Calculations on Zr3Ti2O10 (space group I4/mmm) with MACE-MPA-0 (machine-learned potential) yield a formation energy from the elements of -3.2 eV/atom. Calculations on ZrAlB4 (space group Pmmm) with PBE yield a formation energy from the elements of -0.4 eV/atom. Calculations on TiZrO4 (space group P-4m2) with r²SCAN (remark: doubtful: it includes the strain energy of another functional's geometry) yield a formation energy from the elements of -3.4 eV/atom. Experimentally, TiZrO4 (Pbcn) has a formation enthalpy of -2024.1 kJ/mol, or -3.4964 eV/atom (298 K). Calculations on Li6ZnCl8 (space group Fm-3m) with PBE yield a formation energy from the elements of -1.7 eV/atom. With PET-OMat-S (machine-learned potential), we obtain for IrNiCu (space group Fmm2) a formation energy from the elements of 0.2 eV/atom. Calculations on CsGeIBr2 (space group P4/mmm) with r²SCAN yield a formation energy from the elements of -1.2 eV/atom. Calculations on AlPbTe (space group R-3m) with SevenNet-l3i5 (machine-learned potential) (remark: doubtful: it includes the strain energy of another functional's geometry) yield a formation energy from the elements of -0.1 eV/atom. Calculations on Ga3Al (space group P-6m2) with PET-OMat-S (machine-learned potential) yield a formation energy from the elements of 0.0 eV/atom.